Computed values

Compound & Case & Theory & Remark & Φ$_n$(top interface) − Φ$_n$(stoichiometric top interface) [eV] \\
\hline
wurtzite Al$_{0.67}$Sc$_{0.33}$N(0001) film sandwiched between two Mo(110) electrodes under short-circuit boundary conditions & 8 cation planes thick, ordered alloy with zigzag chains of the rarer cation, bcc Mo strained to fit the film, single domain, with Si in place of all the outermost cations at its top interface, polarized toward the top interface & RPBE on r²SCAN+rVV10 geometries & not checked against measurements & 0.56 \\
a shorted capacitor of polar (Pca21) ZrO2 (111) between Ru(0001) electrodes & 6 cation planes thick, hcp Ru strained to fit the film, abrupt single-domain model, polarization counted from cubic fluorite, with 1 O removed for each outermost cation at its top interface, polarized toward the top interface & LDA on r²SCAN+rVV10 geometries & not checked against measurements & -0.57 \\
orthorhombic (Pca2_1) HfO$_2$(111) ferroelectric capacitor with Ru(0001) electrodes at zero bias & 6 cation planes thick, hcp Ru strained to fit the film, abrupt single-domain model, polarization counted from cubic fluorite, with 1/2 F added for each outermost cation at its top interface, polarized toward the top interface & r²SCAN+rVV10 & not checked against measurements & -0.06 \\